Computed values

H-loss channel forming SiF$_{3}$⁻ in DEA to gaseous SiHF$_{3}$ / CCSD(T)//ωB97X-D3(BJ) (remark: not checked against measurements) / thermochemical threshold at 0 K 1.91 eV
gas-phase dipolar dissociation e⁻ + AuCl → Au⁺ + Cl⁻ + e⁻ / ωB97M-V//ωB97X-D3(BJ) (remark: not checked against measurements) / thermochemical threshold at 0 K 8.28 eV
the gas-phase dissociative ionization e⁻ + MoO2Cl2(OH2) → MoO2Cl(OH2) + Cl⁺ + 2 e⁻ / ωB97M-V//ωB97X-D3(BJ) (remark: not checked against measurements) / thermochemical threshold at 0 K 16.40 eV
dissociative electron capture by gaseous WHF$_{4}$ to give WF$_{4}$ + H⁻ / CCSD(T)//ωB97X-D3(BJ) (remark: not checked against measurements) / thermochemical threshold at 0 K 1.54 eV
gas-phase dissociative electron attachment e⁻ + Hf(NMe2)2(OH)2 → Hf(NMe2)(OH)2 + NMe2⁻ / B2GP-PLYP-D3(BJ)//ωB97X-D3(BJ) (remark: not checked against measurements) / thermochemical threshold at 0 K 3.57 eV
F-loss channel forming AsF$_{2}$⁻ in DEA to gaseous AsF$_{3}$ / PBE0-D3(BJ)//ωB97X-D3(BJ) (remark: not checked against measurements) / thermochemical threshold at 0 K 3.76 eV
dissociative electron capture by gaseous SiCl$_{3}$I to give SiCl$_{3}$ + I⁻ / CCSD(T)//ωB97X-D3(BJ) (remark: not checked against measurements) / thermochemical threshold at 0 K 0.12 eV
gas-phase ion-pair formation e⁻ + SnH3(OSiMe3) → SnH3⁻ + OSiMe3⁺ (rearranged) + e⁻ / ωB97M-V//ωB97X-D3(BJ) (remark: not checked against measurements) / thermochemical threshold at 0 K 8.12 eV
gas-phase dissociative ionization e⁻ + HfMe(OMe) → HfMe⁺ + OCH3 + 2 e⁻ / B2GP-PLYP-D3(BJ)//ωB97X-D3(BJ) (remark: not checked against measurements) / thermochemical threshold at 0 K 11.66 eV
gas-phase electron-impact dissociative ionization SnF$_{3}$Cl + e⁻ → Cl⁺ + SnF$_{3}$ + 2e⁻ / PBE0-D3(BJ)//ωB97X-D3(BJ) (remark: not checked against measurements) / thermochemical threshold at 0 K 16.46 eV
the gas-phase dissociative ionization e⁻ + SiH3(CH2Ph) → SiH3⁺ + CH2Ph + 2 e⁻ / B2GP-PLYP-D3(BJ)//ωB97X-D3(BJ) (remark: not checked against measurements; spin-contaminated) / thermochemical threshold at 0 K 11.32 eV
gas-phase DEA channel Te(SiH$_{3}$)$_{2}$ + e⁻ → Te(SiH$_{3}$)⁻ + SiH$_{3}$ / CCSD(T)//ωB97X-D3(BJ) (remark: not checked against measurements) / thermochemical threshold at 0 K 0.27 eV
the gas-phase ion-pair formation e⁻ + TeMeCl → TeMe⁺ + Cl⁻ + e⁻ / r2SCAN-D4//ωB97X-D3(BJ) (remark: not checked against measurements) / thermochemical threshold at 0 K 7.37 eV
gas-phase EI fragmentation RuO$_{2}$Br$_{2}$ + e⁻ → [RuO$_{2}$Br]⁺ + Br + 2e⁻ / ωB97M-V//ωB97X-D3(BJ) (remark: not checked against measurements; a ground state's spin is unsure) / thermochemical threshold at 0 K 12.16 eV
gas-phase DEA channel BH(AsH$_{3}$) + e⁻ → BH⁻ + AsH$_{3}$ / CCSD(T)//ωB97X-D3(BJ) (remark: not checked against measurements; a ground state's spin is unsure; a species has a lower, rearranged form; the neutral has a lower form) / thermochemical threshold at 0 K 0.08 eV
gas-phase dissociative electron attachment e⁻ + dmamp → (CH3)2NCH2C(CH3)2⁻ + O, parent molecule: 1-dimethylamino-2-methyl-2-propoxyl radical / CCSD(T)//ωB97X-D3(BJ) (remark: not checked against measurements) / thermochemical threshold at 0 K 3.66 eV
dissociative electron capture by gaseous HfCl$_{2}$I to give HfClI + Cl⁻ / PBE0-D3(BJ)//ωB97X-D3(BJ) (remark: not checked against measurements) / thermochemical threshold at 0 K 1.72 eV
gas-phase dissociative electron attachment e⁻ + SiH2MeCl → SiHMeCl + H⁻ / CCSD(T)//ωB97X-D3(BJ) (remark: not checked against measurements) / thermochemical threshold at 0 K 3.23 eV
gas-phase dissociative electron attachment e⁻ + AlMe2(OAc) → AlMe2⁻ + OAc / B2GP-PLYP-D3(BJ)//ωB97X-D3(BJ) (remark: not checked against measurements) / thermochemical threshold at 0 K 5.16 eV
the gas-phase ion-pair formation e⁻ + Zn(NEtMe)2 → Zn(NEtMe)⁻ + NEtMe⁺ (rearranged) + e⁻ / r2SCAN-D4//ωB97X-D3(BJ) (remark: not checked against measurements) / thermochemical threshold at 0 K 6.89 eV
gas-phase dissociative electron attachment e⁻ + Mo(NMe2)2 → Mo(NMe2)⁻ + NMe2 / B2GP-PLYP-D3(BJ)//ωB97X-D3(BJ) (remark: not checked against measurements; spin-contaminated) / thermochemical threshold at 0 K 2.81 eV
gas-phase dipolar dissociation e⁻ + ZnCl → Zn⁺ + Cl⁻ + e⁻ / PBE0-D3(BJ)//ωB97X-D3(BJ) (remark: not checked against measurements) / thermochemical threshold at 0 K 8.00 eV
gas-phase dissociative ionization e⁻ + Ga(EtCp)Me2 → Ga(EtCp)Me + CH3⁺ + 2 e⁻ / ωB97M-V//ωB97X-D3(BJ) (remark: not checked against measurements) / thermochemical threshold at 0 K 12.86 eV
gas-phase dissociative electron attachment e⁻ + MoOCl(NMe2) → MoO(NMe2) + Cl⁻ / PBE0-D3(BJ)//ωB97X-D3(BJ) (remark: not checked against measurements; a ground state's spin is unsure) / thermochemical threshold at 0 K 0.90 eV